{"formula": "low-density amorphous InGaZnO₄ (5.53 g/cm³)", "case": "H atom (of a hydroxyl; nearest O at 1.020 and 1.55 Å; its O has Zn at 1.98 Å (which has 4 O), In at 2.15 Å (5 O), In at 2.49 Å (6 O)) at interstitial H (charge +1; as a hydroxyl; nearest metals Zn at 2.3 Å, Ga at 2.5 Å, In at 2.6 Å, Zn at 2.8 Å and In at 2.9 Å)", "xc": "HSE06 on r2SCAN geometries", "remark": "such values missed their lab check, which had only other elements; a learned potential made the glass", "²H QCC (C_Q) [MHz]": 0.152, "asymmetry parameter η of the electric field gradient tensor": 0.05}
{"formula": "amorphous multicomponent oxide with In, Ga and Zn cations in a mole ratio of 1:3:6", "case": "H atom (of a hydroxyl; nearest O at 1.020 and 1.54 Å; its O has Zn at 1.94 Å (which has 4 O), Zn at 2.03 Å (5 O), Zn at 2.07 Å (4 O)) at interstitial H (charge +1; as a hydroxyl; nearest metals Zn at 2.2 Å, Zn at 2.4 Å, Zn at 2.4 Å, Ga at 2.6 Å and Zn at 2.8 Å)", "xc": "LAK on r2SCAN geometries", "remark": "such values missed their lab check, which had only other elements; a learned potential made the glass; includes a lasting rearrangement of the glass", "²H QCC (C_Q) [MHz]": 0.145, "asymmetry parameter η of the electric field gradient tensor": 0.06}
{"formula": "a-InGaO (In:Ga = 3:1)", "case": "H atom (of a hydroxyl; nearest O at 0.966 and 2.40 Å; its O has Ga at 2.03 Å (which has 6 O), In at 2.29 Å (6 O), In at 2.32 Å (4 O)) at interstitial H (charge -1; as a hydroxyl; nearest metals In at 2.6 Å, Ga at 2.6 Å, In at 2.8 Å, In at 2.8 Å and In at 3.1 Å)", "xc": "DFT (r2SCAN)", "remark": "such values missed their lab check, which had only other elements; a learned potential made the glass; it may ionize in a larger cell; metals trap two of the electrons, and in HSE06 such forms are almost never as stable as charge +1; includes a lasting rearrangement of the glass", "²H QCC (C_Q) [MHz]": 0.300, "asymmetry parameter η of the electric field gradient tensor": 0.01}
{"formula": "amorphous Ga2O3", "case": "H atom (of a hydroxyl; nearest O at 0.969 and 2.17 Å; its O has Ga at 1.90 Å (which has 5 O), Ga at 2.01 Å (6 O)) at interstitial H (charge +1; as a hydroxyl; nearest metals Ga at 2.3 Å, Ga at 2.6 Å, Ga at 2.7 Å, Ga at 2.8 Å and Ga at 2.9 Å)", "xc": "DFT (r2SCAN)", "remark": "such values missed their lab check, which had only other elements; a learned potential made the glass; includes a lasting rearrangement of the glass", "²H QCC (C_Q) [MHz]": 0.284, "asymmetry parameter η of the electric field gradient tensor": 0.05}
{"formula": "amorphous multicomponent oxide with In, Ga and Zn cations in a mole ratio of 1:3:2", "case": "H atom (of a hydroxyl; nearest O at 0.981 and 1.85 Å; its O has Zn at 1.99 Å (which has 4 O), Ga at 2.10 Å (5 O)) at interstitial H (charge -1; as a hydroxyl; nearest metals Zn at 2.3 Å, Ga at 2.4 Å, Ga at 2.4 Å, In at 2.8 Å and In at 3.2 Å)", "xc": "LAK on r2SCAN geometries", "remark": "such values missed their lab check, which had only other elements; a learned potential made the glass; metals trap two of the electrons, and in HSE06 such forms are almost never as stable as charge +1; includes a lasting rearrangement of the glass", "²H QCC (C_Q) [MHz]": 0.240, "asymmetry parameter η of the electric field gradient tensor": 0.09}
{"formula": "amorphous multicomponent oxide with In, Ga and Zn cations in a mole ratio of 5:1:6", "case": "H atom (of a hydroxyl; nearest O at 0.971 and 2.73 Å; its O has Zn at 1.99 Å (which has 4 O), Zn at 2.08 Å (4 O), In at 2.35 Å (6 O)) at interstitial H (charge -1; as a hydroxyl; nearest metals Zn at 2.4 Å, Zn at 2.5 Å, In at 2.7 Å, Zn at 2.9 Å and Zn at 3.3 Å)", "xc": "DFT (r2SCAN)", "remark": "such values missed their lab check, which had only other elements; a learned potential made the glass; it may ionize in a larger cell; metals trap two of the electrons, and in HSE06 such forms are almost never as stable as charge +1", "²H QCC (C_Q) [MHz]": 0.289, "asymmetry parameter η of the electric field gradient tensor": 0.01}
{"formula": "amorphous multicomponent oxide with In, Ga and Zn cations in a mole ratio of 1:2:1", "case": "H atom (neighbours Ga at 1.66 Å (which has 4 O), Zn at 1.92 Å (3 O), In at 2.40 Å (5 O); nearest O at 2.58 and 2.60 Å) at an O vacancy holding two H (charge 0; as two H on metals; the missing O was bonded to 1 In, 2 Ga and 1 Zn; nearest metals Zn at 1.9 Å, Ga at 2.0 Å, In at 2.2 Å, Ga at 3.0 Å and Ga at 3.2 Å)", "xc": "LAK on r2SCAN geometries", "remark": "such values missed their lab check, which had only other elements; a learned potential made the glass; includes a lasting rearrangement of the glass", "²H QCC (C_Q) [MHz]": 0.058, "asymmetry parameter η of the electric field gradient tensor": 0.40}
{"formula": "amorphous multicomponent oxide with In, Ga and Zn cations in a mole ratio of 3:1:2", "case": "H atom (neighbours Ga at 1.73 Å (which has 3 O), Zn at 1.79 Å (3 O); nearest O at 2.71 and 2.75 Å) at an O vacancy holding one H (charge -1; as H on metal; the missing O was bonded to 1 In, 1 Ga and 2 Zn; nearest metals Zn at 1.9 Å, Ga at 1.9 Å, Zn at 2.4 Å, In at 3.2 Å and Ga at 3.4 Å)", "xc": "LAK on r2SCAN geometries", "remark": "such values missed their lab check, which had only other elements; a learned potential made the glass; it may ionize in a larger cell; metals trap two of the electrons, and in HSE06 such forms are almost never as stable as charge +1", "²H QCC (C_Q) [MHz]": 0.045, "asymmetry parameter η of the electric field gradient tensor": 0.59}
{"formula": "amorphous multicomponent oxide with In, Ga and Zn cations in a mole ratio of 4:2:3", "case": "H atom (of a hydroxyl; nearest O at 1.039 and 1.45 Å; its O has Ga at 1.84 Å (which has 4 O), Zn at 1.93 Å (4 O)) at interstitial H (charge -1; as a hydroxyl; nearest metals Ga at 2.2 Å, Zn at 2.2 Å, Ga at 2.5 Å, Zn at 2.6 Å and In at 3.1 Å)", "xc": "HSE06 on r2SCAN geometries", "remark": "such values missed their lab check, which had only other elements; a learned potential made the glass; metals trap two of the electrons, and in HSE06 such forms are almost never as stable as charge +1; includes a lasting rearrangement of the glass", "²H QCC (C_Q) [MHz]": 0.117, "asymmetry parameter η of the electric field gradient tensor": 0.20}
{"formula": "amorphous multicomponent oxide with In, Ga and Zn cations in a mole ratio of 3:1:1", "case": "H atom (neighbours Ga at 1.56 Å (which has 3 O), Ga at 2.12 Å (4 O); nearest O at 2.34 and 2.35 Å) at interstitial H (charge -1; as H on metal; nearest metals Ga at 1.6 Å, Ga at 2.1 Å, Ga at 3.1 Å, In at 3.2 Å and In at 3.2 Å)", "xc": "HSE06 on r2SCAN geometries", "remark": "such values missed their lab check, which had only other elements; a learned potential made the glass; usually not the lowest form at this charge", "²H QCC (C_Q) [MHz]": 0.084, "asymmetry parameter η of the electric field gradient tensor": 0.12}
{"formula": "amorphous In-Ga-Zn oxide (In:Ga:Zn = 2:1:2)", "case": "H atom (of a hydroxyl; nearest O at 0.974 and 2.18 Å; its O has Ga at 2.04 Å (which has 5 O), Ga at 2.07 Å (5 O), Zn at 2.13 Å (5 O)) at interstitial H (charge +1; as a hydroxyl; nearest metals Ga at 2.3 Å, Zn at 2.4 Å, Ga at 2.5 Å, Ga at 2.9 Å and In at 3.3 Å)", "xc": "LAK on r2SCAN geometries", "remark": "such values missed their lab check, which had only other elements; a learned potential made the glass; includes a lasting rearrangement of the glass", "²H QCC (C_Q) [MHz]": 0.271, "asymmetry parameter η of the electric field gradient tensor": 0.04}
{"formula": "amorphous multicomponent oxide with In, Ga and Zn cations in a mole ratio of 2:1:1", "case": "H atom (neighbours Ga at 1.57 Å (which has 3 O), In at 2.00 Å (4 O); nearest O at 2.44 and 2.45 Å) at an O vacancy holding two H (charge 0; as two H on metals; the missing O was bonded to 1 In, 1 Ga and 2 Zn; nearest metals In at 1.9 Å, Ga at 2.0 Å, Zn at 2.1 Å, Zn at 2.2 Å and Zn at 3.6 Å)", "xc": "LAK on r2SCAN geometries", "remark": "such values missed their lab check, which had only other elements; a learned potential made the glass", "²H QCC (C_Q) [MHz]": 0.083, "asymmetry parameter η of the electric field gradient tensor": 0.32}